Simulation summary

Compound & Case & Functional & Remark & Quadrupole coupling C_Q of ¹⁷O [MHz] & Field-gradient asymmetry η \\
\hline
amorphous InGaZnO$_{4}$ with a low mass density of 5.53 g cm⁻³ & O atom (bonded to 1 Ga and 3 Zn; 2.66 Å from the defect) at an O vacancy (charge +2; the missing O was bonded to 2 Ga and 3 Zn; nearest metals Zn at 2.1 Å, Ga at 2.2 Å, Zn at 2.4 Å, Zn at 2.4 Å and Ga at 2.8 Å) & DFT (r2SCAN) & such values missed their lab check; a learned potential made the glass; includes a lasting rearrangement of the glass & -2.68 & 0.52 \\